First-principles data

We ran r2SCAN meta-GGA on rock-salt TaC (space group Fm-3m, #225) and found that its density of states within about 0.2 eV of the Fermi energy is 0.306 states/eV per atom and its Fermi-surface average of v_F is 9.949 10⁵ m/s.

We ran r2SCAN meta-GGA on cubic perovskite BaMoO3 (space group Pm-3m, #221) and found that its volume is 13 Å³ per atom.

We ran DFT (PBEsol) on orthorhombic TiSi2O6 (space group C222, #21) ((001) plane strained biaxially by -1.5%) and found that its d_max from Ti to its first coordination shell is 1.797 angstrom and its out-of-plane strain normal to (001) is 1.882 %.

We ran GFN1-xTB (tight binding) on rhombohedral indium gallium phosphide In2Ga5P7 (space group R3m, #160) and found that its volume is 23 Å³ per atom.